Calculated properties

PET-OMat-S (machine-learned potential) run on Sn2Mo (I4/mcm) finished: formation enthalpy = 0.01 eV/atom
PBEsol+D3(BJ) run on BSeF (Amm2), in the BSF lattice (remark: without LO-TO splitting) finished: highest Γ-point phonon frequency = 1341 cm^-1
HSE06 run on HgRb2Te (Fm-3m), in the K2HgTe lattice finished: theoretical band gap = 2.63 eV
HISS run on GaNbZrC (P-6m2) finished: atomic volume = 15.3 Å³/atom